Calculated properties

7.6×10²⁰ cm⁻³ N-doped SiC (polytype 3C, F-43m, Si-site dopant fraction 1.56%) (ordered neutral dopants, r2SCAN lattice parameters of the pristine host, site symmetry 3m, spin-orbit coupling neglected) was studied in r2SCAN (remark: not checked against measurements), where its theoretical mean energy of the majority-spin N p level in the gap (above the valence band edge) equals 1.00 eV, its theoretical bottom of the majority-spin N p level in the gap (above the valence band edge) equals 0.81 eV, its theoretical top of the majority-spin N p level in the gap (above the valence band edge) equals 1.08 eV, its occupied fraction of the majority-spin N p-derived defect level in the energy gap equals 100 % and its share on N of the majority-spin N p level in the gap equals 36 %.